Simulation summary

crystal, symmetry, system, theory, result
PtAgF6, P-31c, "O(F) center, 8.33% O substitution", DFT-LDA, density of states within about 0.4 eV of the Fermi level 0.682 states/eV per atom
Y2Pt4Al3Sn, C222, -, MS1, density of states within about 0.4 eV of the Fermi level 0.453 states/eV per atom
Ta2MoCo8Ni, P3m1, -, HSE06 hybrid DFT, density of states within about 0.4 eV of the Fermi level 0.424 states/eV per atom; spin polarisation near the Fermi level -14.32 %; largest spin moment on one atom 2.071 μB
2H-niobium disulphide, -, -, r2SCAN meta-GGA, density of states within about 0.4 eV of the Fermi level 0.689 states/eV per atom
IrGaAl4, Fddd, "Ru(Ir) center, 1/4 substitution", r2SCAN meta-GGA, substitution energy 1.3 eV
TiTaCo3Cu, R3m, "neutral Ti vacancy, 24-atom cell", optB88-vdW, density of states within about 0.4 eV of the Fermi level 1.326 states/eV per atom; spin polarisation near the Fermi level -10.44 %; net spin moment of the cell 2.754 μB; largest spin moment on one atom 0.601 μB
RuRh2Pd, R-3m, -, DFT (PBEsol), bulk modulus 277 GPa
vanadium(III) oxyfluoride (001) surface, P41212, 4.6 Å thin film, WC, work function 3.6 eV